DFT results

Compound; Space group; System; Functional; Remark; Result
La-Ni-In compound La4NiIn3; Pmm2; -; PET-OMat-S (machine-learned potential); -; energy of formation -0.40 eV/atom
titanium tin selenide TiSnSe4; P-3m1; -; MS-PBEl; -; calculated smallest direct gap 0.488 eV
barium hafnium iron oxide Ba2HfFeO6; Fm-3m; -; r2SCAN meta-GGA; without LO-TO splitting; top optical phonon 723 cm-1
magnesium mercury oxide Mg3HgO4; P-43m; -; DFT (PBEsol); doubtful; static permittivity 8.7
chalcopyrite CdSnP2; I-42d; -; r²SCAN+SOC; -; volume 25.5 Å³/atom
Mg-La-Sn compound MgLaSn; I4/mmm; -; DFT (PBEsol); -; "elastic constant C44 24.65 GPa; Drude plasma energy (mean over directions) 2.561 eV; Drude plasma energy (in the basal plane) 2.776 eV; Drude plasma energy (along c) 2.064 eV; resistivity times mean free path, ρλ (mean over directions) 27.27 10⁻¹⁶ Ω m²; resistivity times mean free path, ρλ (in the basal plane) 25.15 10⁻¹⁶ Ω m²"
Mg-Mn-Fe-Pt compound Mg3Mn2FePt6; Cmmm; -; HSE06 hybrid DFT; not the ground state; energy of formation -0.84 eV/atom
Mg-Hf-Pt-Zn compound MgHfPtZn; F-43m; (001)-plane biaxial strain: +1.5%, cell clamped out of plane; HSE06 hybrid DFT; without LO-TO splitting; top optical phonon 261 cm-1